Crystal & Symmetry & System & Functional & Result & lab value \\
\hline
antiperovskite Ti3InN & - & - & r²SCAN & softest optical mode frequency at q = 0 (negative if unstable) 172.2 cm-1 & - \\
La4Rh4PbSi3 & #107 & lattice parameters set to Y4Rh4PbSi3 values & PBEsol & softest optical mode frequency at q = 0 (negative if unstable) 73.13 cm-1 & - \\
Mg2Al2Se5 & P-3m1 & - & SevenNet-l3i5+D3(BJ) (machine-learned potential) & softest optical mode frequency at q = 0 (negative if unstable) 37.64 cm-1 & - \\
A15 Cr3Si & - & -1% biaxial strain parallel to (111) & PBEsol & softest optical mode frequency at q = 0 (negative if unstable) 220.5 cm-1 & - \\
AsF4 & #1 & under 6 GPa pressure & HSE06+D3(BJ) & softest optical mode frequency at q = 0 (negative if unstable) 48.11 cm-1 & - \\
RbZnSbI6 & #149 & - & PBEsol & softest optical mode frequency at q = 0 (negative if unstable) 20.62 cm-1; mean high-frequency relative permittivity 4.801; n∞ (orientational average) 2.191; optical birefringence (extraordinary minus ordinary) -0.442 & - \\
η-AuSn4 & #68 & -1.6% [001] uniaxial strain & r²SCAN & softest optical mode frequency at q = 0 (negative if unstable) 33.00 cm-1 & - \\
Zn5S3SeTe & #160 & - & PBEsol & softest optical mode frequency at q = 0 (negative if unstable) 34.87 cm-1; mean phonon thermal conductivity κph at a temperature of 300 K 9.081 W/m-K; phonon thermal conductivity κph in the plane normal to c at 300 K 10.49 W/m-K; Tr(κL)/3 at 300 K with zero isotopic mass variance 9.424 W/m-K & - \\
HfZrTiTe6 & P3m1 & - & r2SCAN+rVV10 & softest optical mode frequency at q = 0 (negative if unstable) 20.01 cm-1 & - \\
Mg2SiO4 & #227 & +3% biaxial strain parallel to (110) & PBEsol & softest optical mode frequency at q = 0 (negative if unstable) 171.8 cm-1; mean high-frequency relative permittivity 3.151; n∞ (orientational average) 1.775 & unstrained Mg2SiO4 (orthorhombic, Pnma): refractive index 1.65 (at 589 nm) \\
AlB3N4 & #115 & - & GFN1-xTB (tight binding) & softest optical mode frequency at q = 0 (negative if unstable) 239.4 cm-1 & - \\
In3Al3As2Sb4 & #156 & - & PBEsol & softest optical mode frequency at q = 0 (negative if unstable) 25.35 cm-1 & - \\
HgCd3S3Te & #160 & - & SevenNet-l3i5 (machine-learned potential) & softest optical mode frequency at q = 0 (negative if unstable) 21.34 cm-1 & - \\
TiNi2In & #225 & - & HSE06 & softest optical mode frequency at q = 0 (negative if unstable) 104.1 cm-1 & - \\
HgHfPd & P4/nmm & on the lattice of MgHfPd & SevenNet-l3i5 (machine-learned potential) & softest optical mode frequency at q = 0 (negative if unstable) 51.64 cm-1 & - \\
Ta5Nb2 & #166 & - & PET-OMAD-S (machine-learned potential) & softest optical mode frequency at q = 0 (negative if unstable) 66.13 cm-1 & - \\
NiCu4 & #87 & +1.2% biaxial strain parallel to (001) & PBEsol & softest optical mode frequency at q = 0 (negative if unstable) 167.9 cm-1 & - \\
GeSc2S4 & #160 & - & rVV10 & softest optical mode frequency at q = 0 (negative if unstable) 35.61 cm-1 & - \\
Cd3ZnSe2Te2 & #156 & - & Stillinger-Weber (force field) & softest optical mode frequency at q = 0 (negative if unstable) 40.92 cm-1 & - \\
Ga2AlPSb2 & #156 & -2% biaxial strain parallel to (10-10) & PET-OMat-S (machine-learned potential) & softest optical mode frequency at q = 0 (negative if unstable) 38.18 cm-1 & - \\
Pt3AuAl8 & Pm-3m & - & HSE06 & softest optical mode frequency at q = 0 (negative if unstable) 99.69 cm-1 & - \\
CaPdNiP2 & I-4m2 & +1.2% uniaxial strain along [001] & PBEsol & softest optical mode frequency at q = 0 (negative if unstable) 105.8 cm-1 & - \\
CdZnI3Br & #1 & - & MACE-MPA-0+D3(BJ) (machine-learned potential) & softest optical mode frequency at q = 0 (negative if unstable) 28.29 cm-1 & - \\
α-Mg2C3 & - & applied [001]–[010] shear of +2.25% & r²SCAN & softest optical mode frequency at q = 0 (negative if unstable) 110.0 cm-1; mean high-frequency relative permittivity 5.152; n∞ (orientational average) 2.270 & - \\
Al3PAs2 & #119 & - & vdW-DF3-opt1 & softest optical mode frequency at q = 0 (negative if unstable) 91.22 cm-1 & - \\
Li3NbS3Te & #160 & +2% biaxial strain parallel to (0001) & r²SCAN & softest optical mode frequency at q = 0 (negative if unstable) 59.46 cm-1; mean high-frequency relative permittivity 3.330; n∞ (orientational average) 1.825 & - \\
LuAuO2 & #194 & - & N12 & softest optical mode frequency at q = 0 (negative if unstable) 13.44 cm-1 & - \\
CaIn2S4 & #66 & - & PET-OMat-S (machine-learned potential) & softest optical mode frequency at q = 0 (negative if unstable) 40.84 cm-1; mean phonon thermal conductivity κph at a temperature of 300 K 1.127 W/m-K; Tr(κL)/3 at 300 K with zero isotopic mass variance 1.131 W/m-K & - \\
TaMo4CN4 & #156 & - & PBEsol & softest optical mode frequency at q = 0 (negative if unstable) 90.55 cm-1; phonon-limited basal-plane resistivity at 300 K 27.97 micro-ohm cm; phonon-limited electrical resistivity ρc at 300 K 35.14 micro-ohm cm; total EPC strength λ 0.767; electron MFP at 300 K 4.553 nm & - \\
Sr2CdSb2 & #36 & -1% [001] uniaxial strain & r²SCAN & softest optical mode frequency at q = 0 (negative if unstable) 52.20 cm-1 & - \\
Li4H2O2BrCl & #6 & - & r²SCAN & softest optical mode frequency at q = 0 (negative if unstable) 63.65 cm-1; mean high-frequency relative permittivity 2.779; n∞ (orientational average) 1.667 & - \\
LaSe2 & #12 & - & PBEsol & softest optical mode frequency at q = 0 (negative if unstable) 55.05 cm-1; mean high-frequency relative permittivity 9.861; n∞ (orientational average) 3.140 & - \\